r²SCAN predicts that orthorhombic Au3PtSr2 [Pmm2] has a bare Drude plasma energy of 4.49 eV, a minimum unscreened plasma energy over polarizations of 3.57 eV, an energy of the lowest plasmon mode of 7.65 eV, a solar absorptance of an opaque sample of 53 %, a T_lum (film thickness 10 nm) of 44 % and a bandwidth of hyperbolic dispersion of 0.00 eV. r²SCAN gives cubic CoV6Si [Pm-3] a formation energy per atom of -0.30 eV per atom.